| Compound | Symmetry | System | Theory | Remark | Result |
|---|---|---|---|---|---|
| UNiGa5 | No. 123 | - | r2SCAN | not the ground state; doubtful | largest local spin magnetic moment μ_spin 2.201 μ_B |
| Mn2MoN | No. 166 | - | PBEsol | not the ground state | magnetic moment 0.71 Bohr magnetons per atom |
| CdPb2SnS4 | No. 12 | - | PBEsol | - | K0 64 GPa |
| RhNi3Cu3Al | No. 160 | - | r2SCAN | - | DOS within ~0.2 eV of EF 0.732 states/eV per atom |
| Ca2AuO2Cl | No. 166 | biaxial ε∥ = +2%, (0001) plane | MACE-MPA-0+D3(BJ) (machine-learned potential) | - | ΔE vs. the undeformed cell 5.954 meV/atom; mean biaxial stress (tension positive) 2.492 GPa |
| CoB | No. 141 | - | PBEsol+DMFT | - | max. long-lived d moment (PM state) 0.178 μ_B; largest equal-time local magnetic moment of any d shell 1.415 μ_B; quasiparticle mass enhancement factor m*/mb 1.377 |
| CaHgGe | No. 62 | - | r2SCAN | - | reflectance R at λ = 589 nm 58.73 %; n(193 nm) 1.089; extinction coefficient k at 193 nm 1.778 |
| XeN2O4F2 | No. 2 | - | rVV10 | - | average volume per atom 15.7 Å³/atom |